Computed values

MACE-MPA-0+D3(BJ) (machine-learned potential) predicts that As incorporated on the Te sublattice (As$_\text{Te}$) in trigonal BrSbTe (space group P3m1, trigonal) (1 out of 9) has a substitutional energy of 0.59 eV.
r²SCAN predicts that Pb substituting for Pt in BaPtN (space group P42/mmc) (1 in 8) has a substitutional energy of 3.09 eV.
SevenNet-0 (machine-learned potential) gives Pt incorporated on the Pd sublattice (Pt$_\text{Pd}$) in orthorhombic BaPdZn$_2$ intermetallic (space group Cmcm, orthorhombic) (1 out of 8) (remark: doubtful: it relaxed to a cell whose proportions differ from the given one's by over 8%) a substitutional energy of -0.40 eV.
r2SCAN+D3(BJ)-ATM predicts that Pt incorporated on the Zn sublattice (Pt$_\text{Zn}$) in stannite Cu$_2$SiTe$_4$Zn (1 out of 4) (remark: doubtful: it includes the strain energy of another functional's geometry) has a substitutional energy of 1.14 eV.
WC predicts that Ta substituting for Cu in Cu3Sn (space group P63/mmc) (1 in 18) (remark: doubtful: it includes the strain energy of another functional's geometry) has a substitutional energy of 1.24 eV.
PBEsol gives F incorporated on the O sublattice (F$_\text{O}$) (next to 2 Cu and 1 V) in monoclinic MgCu$_2$V$_2$O$_8$ (magnesium copper vanadium oxide) (space group C2/m, monoclinic) (1 out of 16) (remark: not the ground state) a substitutional energy of -0.69 eV.
PET-MAD-S 1.6 (machine-learned potential) gives In incorporated on the Pb sublattice (In$_\text{Pb}$) in hexagonal Hf$_5$CuPb$_3$ intermetallic (space group P6$_3$/mcm, hexagonal) (1 out of 12) a substitutional energy of -0.19 eV.
PET-OMat-S (machine-learned potential) predicts that In incorporated on the Sb sublattice (In$_\text{Sb}$) in monoclinic SbTe$_5$ (space group P2/m, monoclinic) (1 out of 4) has a substitutional energy of -0.36 eV.
r²SCAN predicts that Mn incorporated on the Ti sublattice (Mn$_\text{Ti}$) in cubic ZrTiMoIr intermetallic (space group F$\bar{4}$3m, cubic) (1 out of 8) has a substitutional energy of 1.15 eV.
MACE-MPA-0 (machine-learned potential) gives Pd incorporated on the Si sublattice (Pd$_\text{Si}$) in tetragonal Hf$_2$Si (dihafnium silicide) (space group I4/mcm, tetragonal) (1 out of 8) a substitutional energy of 1.08 eV.
vdW-DF2 gives Co incorporated on the Ni sublattice (Co$_\text{Ni}$) in rhombohedral ILi$_2$NiO$_6$ (space group R3, rhombohedral) (1 out of 4) (remark: doubtful: it includes the strain energy of another functional's geometry) a substitutional energy of -1.05 eV.
r²SCAN gives P substituting for O (next to 2 Ca and 4 Sr) in Sr3CaO4 (space group Cmmm) (1 in 16) a substitutional energy of 6.38 eV.